DFT results

[r2SCAN+rVV10] Ag8Cd3Ge4TaTe12Se4 (space group Cm, No. 8), (20-1) facet: surface energy σ = 0.34 J m-2